First-principles data

1. Si-for-Mo substitution at the CSL interface of tetragonal MoSi₂(110) and TiN(111) (N-terminated), substituting on the most compressed Mo site, one antisite atom per 0.71 nm², matched at 4:9 surface cells, rotated by 0.1°, TiN strained by 0.9% and 0.6%: r2SCAN (remark: not checked against measurements; an idealized interface, with no sites tried inside the TiN; the antisite atom relaxes over 1 Å off that site) segregation energy relative to a substitutional site in bulk MoSi₂ (negative = favorable segregation) -3.02 eV
2. gas-phase dissociative ionization e⁻ + c-C2H4O → C2H3O (SMILES [CH]1CO1) + H⁺ + 2 e⁻, parent molecule: ethylene oxide: PBE0-D3(BJ)//ωB97X-D3(BJ) minimum energy thermochemically required for the reaction at 0 K 17.90 eV